Calculated properties

When K2CdSnO4 (C2) is calculated with r2SCAN+rVV10, the ΔEf is -1.65 eV per atom. When SnSiSe3 (C2/m, No. 12) is calculated with r2SCAN+rVV10, the ΔEf is -0.43 eV per atom. When mercury cadmium sulfide (HgCdS2) (P3m1, No. 156) is calculated with r2SCAN+rVV10, the ΔEf is -0.49 eV per atom. When Ti7Al6 intermetallic (I4/mmm, No. 139) is calculated with r2SCAN, the ΔEf is -0.41 eV per atom.